DFT results

formula, method, remark, energy of the configuration with broken surface bonds relative to the lowest-energy intact one [eV]
3-atom palladium nucleus on the surface of monolayer MoTe2, r²SCAN+rVV10, "this method missed its lab check; reactions weren't searched for, so a lower one may exist", -0.50
Nb_3 adsorbed on pristine β-Si3N4(0001), r²SCAN+rVV10, "the surface is metastable, as it has a lower form; this method missed its lab check; reactions weren't searched for, so a lower one may exist", 0.06
Nb4 adsorbed on single-layer 1T-HfS2, r²SCAN+rVV10, "this method missed its lab check; reactions weren't searched for, so a lower one may exist", -0.26
"6-atom Sn cluster on H-terminated Ru(0001), H in fcc sites at full monolayer coverage", r²SCAN+rVV10, "this method missed its lab check; reactions weren't searched for, so a lower one may exist", -0.56
a 5-atom Nb cluster on α-cristobalite SiO2(101) with 4.9 single silanols per nm², r²SCAN+rVV10, "this method missed its lab check; reactions weren't searched for, so a lower one may exist", -4.13
Pd_6 on clean Si(100)-p(2×2) with buckled dimers, r²SCAN+rVV10, "this method missed its lab check; reactions weren't searched for, so a lower one may exist", -0.95
6-atom niobium cluster supported on hydroxylated α-Al2O3(0001) bearing 15.3 bridging OH per square nanometre, r²SCAN+rVV10, "this method missed its lab check; reactions weren't searched for, so a lower one may exist", -1.64
4-atom rhenium nucleus on the surface of monolayer WS2, r²SCAN+rVV10, "this method missed its lab check; reactions weren't searched for, so a lower one may exist", -0.63
"6-atom Al cluster on bare C54 TiSi2, (001) face", r²SCAN+rVV10, "the thin slab distorts; the surface is metastable, as it has a lower form; this method missed its lab check; reactions weren't searched for, so a lower one may exist", 0.01